When the product-complex minimum on the gas-phase potential energy surface for the protolysis Nb(CH3O)5 + HCl → Nb(CH3O)4Cl + CH3OH (spin-zero state) is calculated with ωB97X-D3(BJ), the Nb–O distance (bond broken in the reaction) is 2.36 Å, the MBO of the Nb–O bond that breaks in the reaction is 0.30, the H–Cl distance (bond broken in the reaction) is 2.37 Å, the MBO of the H–Cl bond that breaks in the reaction is 0.06, the distance between the Nb and Cl atoms that become bonded in the reaction is 2.48 Å and the Mayer bond index of the Nb-Cl bond that the reaction creates is 0.80.